Calculated properties

2-atom Mo cluster on TiN(111) terminated by a complete F layer at the positions of the next N layer, lowest-energy structure found, unreacted with the surface by DFT (PBEsol) (remark: the same calculation in r2SCAN+rVV10 missed its lab check; rests on an intact structure that is metastable against reacting with the surface; an idealized termination) → energy per atom to break the cluster up completely into isolated adatoms on the surface 2.33 eV, adatom detachment energy (one atom, final state an isolated adatom) 4.67 eV, energy per atom relative to the bulk metal 4.73 eV, binding energy per atom relative to free atoms (positive = bound) 2.39 eV
a 2-atom Ru cluster on Si(100)-(2×1), with one NH2 and one H on each dimer, and every NH2 on the same side of the row, lowest form found, including any reaction with the surface by HSE06+D3(BJ)//r2SCAN+rVV10 (remark: the same calculation in r2SCAN+rVV10 missed its lab check; may include a change of the surface itself; an atom lies within the surface; it reacts with the surface, and a lower structure may well be missing; the program warned about an electronic state) → energy per atom to break the cluster up completely into isolated adatoms on the surface 0.15 eV
Ru_2 on the (101) surface of α-cristobalite SiO2 bearing 4.9 F atoms per nm², lowest-energy structure found, unreacted with the surface by r2SCAN+rVV10 (remark: this method missed its lab check; rests on an intact structure that is metastable against reacting with the surface) → energy per atom to break the cluster up completely into isolated adatoms on the surface 1.13 eV, adatom detachment energy (one atom, final state an isolated adatom) 2.26 eV, energy per atom relative to the bulk metal 5.02 eV, binding energy per atom relative to free atoms (positive = bound) 1.65 eV
Ag2 cluster on Ru(0001), lowest-energy structure found, unreacted with the surface by DFT (PBEsol) (remark: the same calculation in r2SCAN+rVV10 missed its lab check) → energy per atom to break the cluster up completely into isolated adatoms on the surface 0.06 eV, adatom detachment energy (one atom, final state an isolated adatom) 0.12 eV, energy per atom relative to the bulk metal 0.07 eV, binding energy per atom relative to free atoms (positive = bound) 3.02 eV